{"formula": "ruthenium (0001) bearing a complete H adlayer in the fcc positions", "case": "N atom (in C11H24N3Zr, which has no bond to the surface; bonded to 2 C and Zr; one of 2 alike) of reacted ZrCp(NMe2)3 (turned into C11H24N3Zr (with H from the slab, with no bond to the surface)), surface concentration Γ = 0.99 nm⁻²", "xc": "r²SCAN ΔSCF on r²SCAN+rVV10 geometries", "remark": "not checked against measurements; other products may be lower", "initial-state part of the N 1s shift (relative to N bonded to 2 C and Zr in gaseous ZrCp(NMe2)3, after adding the adsorbate-free surface's work function) [eV]": 2.91}
{"formula": "surface reaction Al(CH₃CH(CH₂)CH₃)3(ads) + ScBr₃(ads) → Al(CH₃CH(CH₂)CH₃)3Br(ads) + ScBr₂(ads) on Al/Sc-terminated Al₃Sc(111)", "xc": "optB88-vdW//rev-vdW-DF2", "remark": "this method puts whole depositions too far uphill", "ΔE of reaction with adsorbates at infinite separation [eV]": 0.98}